Relaxed structures from a DFT study of Sc(MeCp)3 adsorbed on Al/Sc-terminated Al3Sc(111) precovered with 3.4 C2H5 per nm²

They can include metastable forms and reference structures, such as a clean host or a free molecule. Learned potentials proposed many of the starting structures, and made any amorphous part.

A slab (Al84C32H56Sc29), relaxed in rev-vdW-DF2 with the first 56 atoms held:
201
Lattice="15.3199 0 0 -7.66 13.2674 0 0 0 30" pbc="T T F"
Sc 0 0 6
Al 7.66 0 6
Al 2.736 0.948 6
Al 10.396 0.948 6
Sc 5.471 1.895 6
Al 13.131 1.895 6
Al 0.547 2.843 6
Al 8.207 2.843 6
Al 3.283 3.791 6
Sc 10.943 3.791 6
Al -1.641 4.738 6
Al 6.019 4.738 6
Sc 1.094 5.686 6
Al 8.754 5.686 6
Al -3.83 6.634 6
Al 3.83 6.634 6
Al -1.094 7.581 6
Sc 6.566 7.581 6
Al 1.641 8.529 6
Al 9.301 8.529 6
Sc -3.283 9.477 6
Al 4.377 9.477 6
Al -0.547 10.424 6
Al 7.113 10.424 6
Al -5.471 11.372 6
Sc 2.189 11.372 6
Al -2.736 12.32 6
Al 4.924 12.32 6
Al 6.019 0.316 8.364
Al 13.678 0.316 8.364
Al 1.094 1.264 8.364
Sc 8.754 1.264 8.364
Al 3.83 2.211 8.364
Al 11.49 2.211 8.364
Sc -1.094 3.159 8.364
Al 6.566 3.159 8.364
Al 1.641 4.107 8.364
Al 9.301 4.107 8.364
Sc 4.377 5.054 8.364
Al 12.037 5.054 8.364
Al -0.547 6.002 8.364
Al 7.113 6.002 8.364
Al 2.189 6.95 8.364
Sc 9.848 6.95 8.364
Al -2.736 7.897 8.364
Al 4.924 7.897 8.364
Sc 0 8.845 8.364
Al 7.66 8.845 8.364
Al -4.924 9.793 8.364
Al 2.736 9.793 8.364
Al -2.189 10.74 8.364
Sc 5.471 10.74 8.364
Al 0.547 11.688 8.364
Al 8.207 11.688 8.364
Sc -4.377 12.636 8.364
Al 3.283 12.636 8.364
Sc 12.072 0.611 10.748
Al -0.53 1.58 10.749
Al 7.071 1.562 10.731
Sc 2.213 2.506 10.734
Al 12.564 3.457 10.72
Sc 7.696 4.405 10.735
Al 2.707 5.348 10.727
Al 10.423 5.365 10.742
Sc -2.155 6.306 10.734
Al 0.57 7.257 10.747
Al 8.17 7.25 10.729
Sc 3.317 8.198 10.726
Al -1.659 9.143 10.722
Sc 8.793 10.089 10.738
Al 3.817 11.037 10.725
Al -3.807 11.055 10.747
Sc -1.06 11.982 10.747
Al -6.041 12.932 10.721
Al 1.666 12.947 10.744
Al 4.338 0.573 10.84
Al 9.805 2.46 10.819
Al 4.944 3.466 10.764
Al -0.04 4.365 10.827
Al 5.435 6.256 10.832
Al -4.422 8.146 10.816
Al 6.045 9.152 10.758
Al 1.053 10.048 10.803
Al 6.527 11.939 10.809
Al 7.663 0.163 13.042
Al 8.767 5.849 13.043
Al 10.406 0.863 13.148
Al 13.115 2.067 13.079
Al 0.538 2.75 13.144
Sc 10.848 3.783 13.116
Al 3.276 3.94 13.05
Al 6.019 4.656 13.112
Al 11.509 6.55 13.138
Al -1.114 7.759 13.076
Al 1.647 8.469 13.086
Sc -3.384 9.464 13.112
Al 4.358 9.644 13.08
Al 7.121 10.352 13.11
Sc 2.085 11.364 13.113
Al -5.497 11.534 13.078
Al -2.745 12.218 13.143
Sc 7.55 13.256 13.116
Sc 1 5.679 13.205
Sc 6.46 7.565 13.239
Al 2.662 0.948 13.318
Sc 5.351 1.871 13.252
Al 8.141 2.853 13.315
Al -1.684 4.751 13.308
Al 3.791 6.639 13.26
Al 9.243 8.541 13.339
Al -0.618 10.433 13.38
Al 4.853 12.318 13.367
C 9.102 3.354 15.116
C -5.081 9.048 15.141
H 14.549 0.055 15.213
C 3.584 1.386 15.188
H 10.164 3.703 15.203
C -0.706 5.288 15.154
C 4.651 7.086 15.16
H -4.032 9.444 15.207
C 0.412 10.964 15.154
H 1.438 11.421 15.208
C 5.875 12.843 15.151
H 1.472 4.882 15.271
H 1.032 6.64 15.332
H 5.755 1.017 15.385
H 5.299 2.773 15.394
H 8.522 4.239 15.443
H 6.816 6.703 15.383
H 6.371 8.462 15.38
H 12.86 0.384 15.493
H -1.393 6.08 15.503
H 3.927 7.846 15.507
H -5.689 9.909 15.479
H -0.235 11.791 15.504
H 3.299 0.412 15.625
H 2.859 2.135 15.552
H -1.019 4.341 15.628
C 0.706 5.617 15.633
H 4.355 6.114 15.596
C 4.973 1.75 15.704
C 6.037 7.443 15.692
H 9.503 1.334 15.884
H 10.708 7.033 15.879
H 1.052 9.007 15.904
H 6.538 10.891 15.897
C 8.941 2.241 16.163
C 10.132 7.923 16.183
C 0.379 9.83 16.192
C 5.852 11.705 16.183
H 7.885 1.952 16.274
H 12.896 2.484 16.337
H 11.942 4.997 16.339
H 9.087 7.6 16.314
H -0.635 9.408 16.288
H 4.843 11.271 16.271
H 0.81 5.588 16.727
H 5.033 1.76 16.803
H 0.551 3.101 16.777
H 6.088 7.46 16.791
H 9.312 2.573 17.147
C 12.322 2.939 17.141
C 11.809 4.265 17.136
H 10.507 8.251 17.168
H 0.691 10.186 17.189
H 6.158 12.057 17.184
H 14.275 1.125 17.617
C 0.32 2.872 17.817
H -2.71 6.918 18.097
C -0.497 1.81 18.258
C 11.911 2.325 18.349
C 11.052 4.443 18.312
H -0.024 6.768 18.267
H 10.539 5.358 18.599
H 12.112 1.302 18.656
Sc -1.675 4.054 18.945
C -2.145 6.532 18.942
C 0.853 3.52 18.967
H 1.564 4.343 18.96
C -0.73 6.439 19.027
C 11.147 3.267 19.097
C -0.539 1.849 19.668
C 0.336 2.883 20.121
C -2.676 6.053 20.161
H 14.246 1.154 20.316
H 9.445 2.619 20.25
C -0.402 5.941 20.309
C 10.466 3.006 20.407
H 11.595 6.017 20.441
H 0.601 5.768 20.685
H 11.007 2.255 21.002
H 10.377 3.921 21.012
C -1.6 5.669 21.011
C 0.799 3.042 21.537
H 1.614 2.328 21.744
H 1.192 4.046 21.744
H -0.003 2.832 22.259
C -1.748 5.2 22.43
H -2.269 4.231 22.506
H -0.773 5.093 22.921
H -2.339 5.923 23.014

A slab (Al84C14H35Sc28), relaxed in rev-vdW-DF2 with the first 56 atoms held:
161
Lattice="15.3199 0 0 -7.66 13.2674 0 0 0 30" pbc="T T F"
Sc 0 0 6
Al 7.66 0 6
Al 2.736 0.948 6
Al 10.396 0.948 6
Sc 5.471 1.895 6
Al 13.131 1.895 6
Al 0.547 2.843 6
Al 8.207 2.843 6
Al 3.283 3.791 6
Sc 10.943 3.791 6
Al -1.641 4.738 6
Al 6.019 4.738 6
Sc 1.094 5.686 6
Al 8.754 5.686 6
Al -3.83 6.634 6
Al 3.83 6.634 6
Al -1.094 7.581 6
Sc 6.566 7.581 6
Al 1.641 8.529 6
Al 9.301 8.529 6
Sc -3.283 9.477 6
Al 4.377 9.477 6
Al -0.547 10.424 6
Al 7.113 10.424 6
Al -5.471 11.372 6
Sc 2.189 11.372 6
Al -2.736 12.32 6
Al 4.924 12.32 6
Al 6.019 0.316 8.364
Al 13.678 0.316 8.364
Al 1.094 1.264 8.364
Sc 8.754 1.264 8.364
Al 3.83 2.211 8.364
Al 11.49 2.211 8.364
Sc -1.094 3.159 8.364
Al 6.566 3.159 8.364
Al 1.641 4.107 8.364
Al 9.301 4.107 8.364
Sc 4.377 5.054 8.364
Al 12.037 5.054 8.364
Al -0.547 6.002 8.364
Al 7.113 6.002 8.364
Al 2.189 6.95 8.364
Sc 9.848 6.95 8.364
Al -2.736 7.897 8.364
Al 4.924 7.897 8.364
Sc 0 8.845 8.364
Al 7.66 8.845 8.364
Al -4.924 9.793 8.364
Al 2.736 9.793 8.364
Al -2.189 10.74 8.364
Sc 5.471 10.74 8.364
Al 0.547 11.688 8.364
Al 8.207 11.688 8.364
Sc -4.377 12.636 8.364
Al 3.283 12.636 8.364
Al 4.359 0.627 10.75
Sc 12.013 0.661 10.738
Sc 2.19 2.565 10.733
Al 4.929 3.522 10.741
Al 12.597 3.469 10.74
Sc 7.65 4.401 10.659
Al 2.755 5.391 10.75
Sc -2.254 6.316 10.704
Al -4.402 8.231 10.709
Al 6.011 9.152 10.723
Al -3.837 11.081 10.742
Sc -1.124 11.994 10.712
Al 6.555 12.028 10.716
Al -0.541 1.587 10.772
Al 7.145 1.562 10.755
Al 9.831 2.545 10.751
Al 0.006 4.43 10.77
Al 10.362 5.405 10.779
Al 5.471 6.321 10.771
Al 0.51 7.293 10.838
Al 8.227 7.259 10.795
Sc 3.248 8.237 10.826
Al -1.624 9.148 10.752
Al 1.075 10.15 10.785
Sc 8.753 10.114 10.822
Al 3.855 11.052 10.822
Al -5.983 12.96 10.82
Al 1.629 12.979 10.851
Sc 5.517 1.9 13.033
Al -1.551 4.715 12.984
Sc -3.311 9.475 13.017
Al 6.939 10.459 12.977
Al 5.024 12.367 13.011
Al 2.829 1.01 13.109
Al 3.442 3.836 13.094
Sc 10.986 3.859 13.093
Al 8.713 5.618 13.067
Al 3.945 6.556 13.109
Al -1.217 7.569 13.115
Al 13.188 1.966 13.16
Al 8.257 2.832 13.197
Al 6.069 4.723 13.196
Sc 1.131 5.654 13.183
Sc 6.635 7.601 13.187
Al -0.529 10.424 13.226
Al -2.77 12.312 13.244
Sc -7.566 13.23 13.218
Al -0.062 13.257 13.17
Al 10.423 1.022 13.323
Al 0.563 2.846 13.304
Al 11.436 6.657 13.349
Al 1.485 8.496 13.291
Al 9.306 8.457 13.335
Al 4.395 9.498 13.295
Al -5.453 11.364 13.335
Sc 2.255 11.391 13.265
H 11.538 4.285 15.143
C 11.555 5.408 15.091
C 8.049 8.431 15.14
C 10.221 0.246 15.242
C 1.003 3.677 15.182
H 0.912 6.49 15.202
C 1.375 7.506 15.167
H 5.939 7.622 15.236
C 3.639 10.008 15.181
C -6.21 12.095 15.202
H 0.44 0.795 15.296
H 1.533 4.652 15.278
H 2.628 10.465 15.327
H -2.726 5.637 15.394
H 7.857 9.488 15.384
H 2.48 12.419 15.421
H 6.979 12.643 15.401
H 9.234 0.639 15.539
H 1.795 2.969 15.494
H 3.46 8.981 15.544
H 2.397 7.353 15.554
H -5.247 12.485 15.574
H 8.985 8.161 15.661
H -6.356 11.105 15.665
C -7.33 13.015 15.68
H 12.32 0.61 15.83
H 7.216 6.512 15.818
C 6.942 7.574 15.755
H 4.909 11.694 15.784
H 9.552 5.742 15.923
H -0.492 8.426 15.866
H -0.893 4.44 15.969
C 4.635 10.686 16.129
C 11.296 0.813 16.185
H -0.698 2.698 16.172
C -0.153 3.656 16.191
C 10.607 5.919 16.187
C 0.554 8.307 16.192
H 5.57 10.107 16.19
H 11.198 1.908 16.258
H 10.745 7 16.347
H 0.962 9.319 16.338
H 6.68 7.921 16.769
H -7.353 13.14 16.774
H 11.208 0.399 17.205
H 0.204 3.818 17.223
H 10.798 5.416 17.15
H 0.544 7.805 17.174
H 4.232 10.779 17.153
